formula & system & theory & result \\
\hline
product complex of the gas-phase protolysis MnCp2 + PH3 → Mn(PH2)Cp + CpH & sextet & ωB97X-D3(BJ) & r(H–C) for the bond made in the reaction 1.10 Å; Mayer bond order of the H–C bond formed in the reaction 0.91 \\
reactant complex of the gas-phase protolysis NiCp2 + PH3 → Ni(PH2)Cp + CpH & triplet & ωB97X-D3(BJ) & r(H–C) for the bond made in the reaction 3.28 Å; Mayer bond order of the H–C bond formed in the reaction 0.00 \\
the transition state of the gas-phase protolysis AlH(CH3)Cl + HCl → AlHCl2 + CH4 & singlet path & ωB97X-D3(BJ) & H-C distance (forming bond) 1.65 Å; MBO(H···C) for the bond being formed 0.21 \\
the product complex of the gas-phase silylation Mo(CH2CHCH2)Cp(CO)2 + SiHCl3 → Mo(SiCl3)Cp(CO)2 + CH3CHCH2 & singlet & ωB97X-D3(BJ) & r(H–C) for the bond made in the reaction 1.10 Å; Mayer bond order of the H–C bond formed in the reaction 0.96 \\
transition state of the gas-phase protolysis TiCpCl3 + N2H4 → Ti(NH2NH)Cl3 + CpH & singlet path & ωB97X-D3(BJ) & H-C distance (forming bond) 1.35 Å; MBO(H···C) for the bond being formed 0.53 \\
activated complex in the gas-phase protolytic reaction In(CH$_3$)$_3$ + CH$_3$CH(CH$_3$)OH → In(CH$_3$CH(CH$_3$)O)(CH$_3$)$_2$ + CH$_4$ & singlet path & ωB97X-D3(BJ) & H-C distance (forming bond) 1.44 Å; MBO(H···C) for the bond being formed 0.47 \\
transition state of the gas-phase protolysis Cu(P(CH3)3)Cp + HCl → Cu(P(CH3)3)Cl + CpH & singlet path & ωB97X-D3(BJ) & H-C distance (forming bond) 1.75 Å; MBO(H···C) for the bond being formed 0.18 \\
reactant complex of the gas-phase reaction Hf(CH3O)(MeCp)2(CH3) + B(OH)(OSiH3)2 → Hf(OB(OSiH3)2)(CH3O)(MeCp)2 + CH4 & singlet; second reactant: a molecular model of boron's hydroxyl; surface modeled: silica & ωB97X-D3(BJ) & r(H–C) for the bond made in the reaction 2.69 Å; Mayer bond order of the H–C bond formed in the reaction 0.00 \\
product complex of the gas-phase protolysis Sc(MeCp)3 + HI → Sc(MeCp)2I + MeCpH & singlet; MeCpH: 1-methylcyclopentadiene & ωB97X-D3(BJ) & r(H–C) for the bond made in the reaction 1.11 Å; Mayer bond order of the H–C bond formed in the reaction 0.91 \\
the product complex of the gas-phase protolysis Ir(cod)Cp + CH3OH → Ir(CH3O)(cod) + CpH & singlet; cod: 1,5-cyclooctadiene & ωB97X-D3(BJ) & r(H–C) for the bond made in the reaction 1.10 Å; Mayer bond order of the H–C bond formed in the reaction 0.92 \\
the transition state of the gas-phase protolysis Ti(CH3)Cl3 + CH3CH(CH3)OH → Ti(CH3CH(CH3)O)Cl3 + CH4 & singlet path & ωB97X-D3(BJ) & H-C distance (forming bond) 1.41 Å; MBO(H···C) for the bond being formed 0.39 \\
entrance-channel complex of the gas-phase Ga(C$_2$H$_5$)$_3$ + CH$_3$SH → Ga(C$_2$H$_5$)$_2$(CH$_3$S) + C$_2$H$_6$ protolysis & singlet & ωB97X-D3(BJ) & r(H–C) for the bond made in the reaction 3.24 Å; Mayer bond order of the H–C bond formed in the reaction 0.00 \\